DFT results

Formula	Symmetry	System	Theory	Remark	Result
tetragonal (P42/nmc) phase of HfO2 doped with Sc on 6.25% of cation sites, with 1.56% of the O sites vacant for charge compensation	-	in-plane lattice fixed to the polar phase's (111) plane at +3% biaxial strain, most stable orientation of this phase, one Hf30Sc2O63 special quasirandom structure	r2SCAN+rVV10	this method missed its lab check; the tetragonal cell is distorted, and is tetragonal only on average	mean static permittivity (at fixed strain) 27.5; static permittivity normal to the film (at fixed strain, with its fourfold axis at about 55° to the film's normal) 21.5; lowest principal static permittivity (at fixed strain) 18.0; middle principal static permittivity (at fixed strain) 24.1; highest principal static permittivity (at fixed strain) 40.4
non-crystalline Si3N4 with 4.3 surface NH2 and 4.3 surface NH per square nanometer	-	RuO4 adsorbed on a full inhibitor layer of benzenethiol (bound by PhSH + NH2* → C6H5S* + NH3; 3.4 per nm²), less one molecule per cell,, 1.16 nm² surface unit cell	r2SCAN+rVV10	not checked against measurements; one patch of a glass that a learned potential made; the slab has a lower form	molecular adsorption energy (negative if bound) -0.58 eV
neutral Ne atom interacting with a neutral Tc atom in vacuum	-	lowest-energy state found, with respect to the isolated atoms	scalar-relativistic PBE0	not checked against measurements	interaction energy (0.5 Å apart) 866.1 eV; interaction energy (0.6 Å apart) 472.3 eV; interaction energy (0.7 Å apart) 268.2 eV; interaction energy (0.8 Å apart) 162.2 eV; interaction energy (0.9 Å apart) 103.7 eV; interaction energy (1 Å apart) 68.23 eV
bare TiN(100) versus amorphous Si3N4 with 4.3 NH2 and 4.3 NH per nm²	-	initial uptake of bis(ethylcyclopentadienyl)ruthenium after the inhibitor 1,3-dimethylimidazol-2-ylidene (100 Pa; a layer with a one-molecule gap in each cell wherever it stays), precursor at 10 Pa	transition-state theory on r2SCAN+rVV10 (no better than guessing on published processes)	this method missed its lab check on sticking probabilities; first steps on ideal surfaces, not a film's selectivity; one patch of a glass that a learned potential made; the limits are for a further step that takes 1 s or no time; the slab has a lower form; this approach missed its lab check on selectivity; uptake on Si3N4 is rough; uptake on TiN(100) is rough	lower limit of log10 of the uptake rate on TiN(100) over that on Si3N4 (150 °C) 16.6; upper limit of log10 of the uptake rate on TiN(100) over that on Si3N4 (150 °C) 21.8
aqueous cleavage of the Si-O bond of SiF2-O in the ring SiF2O(SiH2O) (a cluster model of strained SiO2) by water	-	pure water, 3 explicit water molecules added, via the associative pathway	LC-ωPBE-D3(BJ)/SMD//B3LYP-D4	this method missed its lab check; in ωB97M-V/SMD it lies below a neighboring minimum, so is no barrier from that side	Gibbs energy of the second transition state relative to the separated reactants (H transfer, 25 °C) -42.9 kJ/mol; Gibbs energy of the third transition state relative to the separated reactants (Si-O breaks and H transfer, 25 °C) -48.1 kJ/mol
amorphous In-Zn-O with In:Zn = 1:5	-	Zn atom (neighbours O at 1.87, 1.92 and 2.00 Å; nearest metal In at 2.81 Å; 2.88 Å from the defect) at an O vacancy holding one H (charge 0; as H on metal; the missing O was bonded to 2 In and 1 Zn; nearest metals In at 2.3 Å, Zn at 2.5 Å, Zn at 2.6 Å, In at 2.7 Å and In at 2.8 Å)	LAK on r2SCAN geometries	not checked against measurements; a learned potential made the glass; the structure isn't a minimum in HSE06; the isotropic part lacks core polarization; this form is never the stable one in HSE06	isotropic ⁶⁷Zn hyperfine coupling 136 MHz; principal ⁶⁷Zn hyperfine value (smallest in size) 121 MHz; principal ⁶⁷Zn hyperfine value (middle in size) 127 MHz; principal ⁶⁷Zn hyperfine value (largest in size) 158 MHz
gas-phase reaction Cd(NEtMe)2 → Cd(NHMe)(NEtMe) + C2H4	-	-	PBE0-D3(BJ)	-	magnitude of the transition state's imaginary frequency 1285 cm-1; C-H distance in the transition state (breaking bond) 1.642 Å; N-C distance in the transition state (breaking bond) 1.542 Å; N-H distance in the transition state (forming bond) 1.175 Å
Al3 Os2	I4/mmm, No. 139	Os antisite on the Al site, Al site with multiplicity 2 and Wyckoff letter a	RPBE + defect scattering theory	not checked against measurements	residual resistivity in the dilute limit (averaged over directions) 59.2 μΩ cm per at.%
zinc-blende InAs	F-43m	S on As's site, charge +1	hybrid DFT (HSE06)	-	on-site force constant of S (in any direction) 5.8 eV/Å²
amorphous HfO2 film surface with an areal OH density of 6.7/nm²	-	reaction O-[C6H11]* + Ru(EtCp)2 → O-Ru(EtCp)* + [C6H11]EtCp (Ru(EtCp)2 = bis(ethylcyclopentadienyl)ruthenium) at a full inhibitor layer of 3-hexyne (bound by hexyne + H* → C6H11*; 2.5 per nm²), 1.19 nm² surface unit cell	HSE06-D3(BJ)//r2SCAN+rVV10	not checked against measurements; an unconfirmed saddle; one patch of a glass that a learned potential made	transition-state energy (relative to the separated reactants) 3.30 eV; activation barrier (from the adsorbed state) 4.05 eV
O vacancy near the amorphous HfO2/amorphous SiO2 interface (model 2)	-	1.2 Å into the amorphous SiO2 from interface 1, total charge 0, reaction: Si-Si + a free H atom → Si• + H-Si, or a bridge of H	hybrid DFT (HSE06)	one path at one site in one model; not checked against measurements	forward barrier 0.12 eV; reverse barrier 0.67 eV; reaction energy (final less initial state) -0.55 eV
fluorine incorporated in place of oxygen in an amorphous Ga-Zn-O network (Ga-to-Zn ratio of 2 to 1)	-	on a threefold-coordinated O site with Ga neighbors at 1.89, 1.93 and 1.96 Å in the pristine host	DFT (r2SCAN)	a learned potential made the glass; not checked against measurements; one site in one model; includes a lasting rearrangement of the glass	transition level below conduction band (+1/-1) -0.24 eV
Mo3 Si1	Pm-3n, No. 223	Ge replacing Mo	DFT (r2SCAN)	not checked against measurements	formation energy relative to that of Ge's most stable site (extreme Mo-rich limit, where a native defect costs no energy) 3.99 eV; formation energy relative to that of Ge's most stable site (extreme Si-rich limit, where a native defect costs no energy) 0.09 eV; formation energy relative to that of Ge's most stable site (chemical potentials midway between their two extremes) 2.04 eV
gas-phase PF2 fragmenting into PF and atomic fluorine	-	-	ωB97M-V//ωB97X-D3(BJ)	not checked against measurements	bond dissociation energy at 0 K 5.20 eV
Nb3 Se4	P6_3/m, No. 176	r2SCAN lattice parameters and atomic positions	DFT (PBEsol)	-	product ρλ of resistivity and mean free path (constant mean free path, along a) 207 ×10⁻¹⁶ Ω m²; product ρλ of resistivity and mean free path (constant mean free path, along c) 18.5 ×10⁻¹⁶ Ω m²; product ρλ of resistivity and mean free path (constant mean free path, from the conductivity's mean over directions) 47.0 ×10⁻¹⁶ Ω m²
gaseous Fe(C4H6)⁻	-	anion of: (butadiene)iron	ωB97M-V//ωB97X-D3(BJ)	a ground state's spin is unsure; spin-contaminated	ground-state spin multiplicity 4